Formula  Case  Method  Remark  Core-level Hf 4f7/2 binding-energy shift (relative to the substrate's own line) [eV]
hydroxyl-covered monoclinic HfO2(001) with a bridging OH density of 7.6 × 10¹⁴ cm⁻²  Hf atom (in C2H6HfN; bonded to N, and to 4 O of the surface) of the adsorbed product of the step O-H* + (O)2Hf(NMe2)2* → (O)3Hf(NMe2)* + HNMe2 (earlier: Hf(NMe2)4 binds at O-H and loses NMe2 as HNMe2, then the grafted group loses NMe2 as HNMe2 to another O-H), areal coverage of 0.95 per square nanometer  HSE06 ΔSCF on r2SCAN+rVV10 geometries  its lab check passed, but had no case like this; the product may have lower forms; less sure for a transition metal in a compound  -0.97